First-principles data

formula & space group & system & theory & remark & result \\
\hline
YOsB$_2$ (yttrium osmium boride) & Pnma & r2SCAN structure, axes b < a < c & HSE06 + Boltzmann transport with a constant mean free path & the same calculation in r2SCAN missed its lab check; a component's sign depends on the scattering that is assumed & low-field ordinary Hall constant at 295 K for a field applied along the a direction (positive if hole-like) -19.8 ×10⁻¹⁰ m³/C; weak-field ordinary Hall coefficient at 295 K with the magnetic field along the b axis 20.8 ×10⁻¹⁰ m³/C; low-field ordinary Hall coefficient R$_H$ at 295 K for B ∥ c 3.29 ×10⁻¹⁰ m³/C; orientationally averaged weak-field ordinary Hall coefficient at 295 K 1.44 ×10⁻¹⁰ m³/C \\
Si (Fd-3m) with N on 1.85% of the Si sites (9.2×10²⁰ cm⁻³) & - & periodic array of neutral dopants, at the undoped r2SCAN lattice, site symmetry 3m, no spin-orbit coupling & HSE06 on r²SCAN geometries & not checked against measurements & calculated E$_g$ (undoped host) 1.149 eV \\
underdense amorphous InGaZnO$_4$ of density 5.53 g/cm³ & - & O atom (bonded to 2 In and 1 Ga; 1.96 Å from the defect) at interstitial H (charge -1; as a hydroxyl; nearest metals Zn at 2.6 Å, In at 2.8 Å, Ga at 2.9 Å, Ga at 2.9 Å and In at 3.1 Å) & r2SCAN & not checked against measurements; a learned potential made the glass; it may ionize in a larger cell; metals trap two of the electrons, and in HSE06 such forms are almost never as stable as charge +1; without the cell's charged background, about 0.2 eV higher per unit of positive charge; with the core hole its sign may differ & O 1s binding energy shift without final-state effects, relative to the O average in the defect-free film -0.13 eV; ΔE$_B$(O 1s, initial state) with respect to the same site in the defect-free cell 0.25 eV \\
a-Al$_2$O$_3$ (7.2 OH/nm²) & - & dicarbonyl(methylcyclopentadienyl)(nitrosyl)molybdenum adsorbed, 1.11 nm² cell & transition-state theory on HSE06-D3(BJ)//r²SCAN+rVV10 & not checked against measurements; one patch of a glass that a learned potential made; the slab has a lower form & Arrhenius activation energy for molecular desorption (250 °C) 1.08 eV; log10(k$_{des}$/s⁻¹) for molecular desorption at 150 °C 5.6; log10(k$_{des}$/s⁻¹) for molecular desorption at 250 °C 8.1; log10(k$_{des}$/s⁻¹) for molecular desorption at 350 °C 9.7; log10(k$_{des}$/s⁻¹) for molecular desorption at 450 °C 10.9 \\
Cl-terminated Si(100)-(2×1), one Cl per dimer atom & - & etch step (*Ge)SiCl3 → *GeCl + SiCl2(g) (SiCl2 leaving; once the site has reacted with 2 Cl2; Ge in place of two of the site's Si neighbours), 1.18 nm² cell & ωB97M-V//r²SCAN+rVV10 & not checked against measurements; includes the strain of a crowded layer & E$_{rxn}$ to the adsorbed product state 1.09 eV \\
lone Bi atom on a substrate-free pristine 1H-WS$_2$ single layer & - & - & rev-vdW-DF2 on r²SCAN+rVV10 geometries & the same calculation in r2SCAN+rVV10 missed its lab check & E$_{sheet}$ + E$_{free}$ atom − E$_{sheet}$+atom at the most stable site 0.33 eV; E$_{TS}$ (through-sheet penetration, free atom = 0) 8.23 eV \\
Ruddlesden-Popper Sr$_3$Ti$_2$O$_7$ with Ti-site Hf substitution (x = 1/2 per formula unit) & - & stress-free, space group C2, the ideal Ruddlesden-Popper cell's axes a ≤ b & PBEsol & the same calculation in r2SCAN+rVV10 missed its lab check; the cell is polar, so this may be a frozen ferroelectric's response; its symmetry isn't settled & polar soft-mode frequency ω$_{SM}$ along a 17 cm-1; frequency of the b-polarised soft phonon 17 cm-1; wavenumber of the soft transverse optical phonon polarised along c 207 cm-1; fractional soft-mode contribution to ε$_{ion}$ along a 0.19; relative contribution of the soft mode to the lattice dielectric constant along b 0.27; ratio of the soft-mode dielectric strength to the ionic permittivity along c 0.26 \\
intermetallic CoAl & Pm-3m & suspended (110)-oriented film, 1.2 nm in thickness,, 6 atomic layers, with 8.9 N atoms/nm² adsorbed in an ordered layer on the top face, 300 K, current along [1-10] & PBEsol & not checked against measurements; the adsorbed layer is unstable against desorbing as molecules & G$_{ball}$/W 4.43 G₀/nm; area-normalized ballistic conductance 0.287 ×10¹⁵ S/m²; ballistic G/A as a fraction of the bulk value 0.657; ratio of electrical conductivity to that of the bulk for a common constant relaxation time 0.382; ballistic conductance ratio G/G$_{clean}$ (same crystallographic direction) 0.678 \\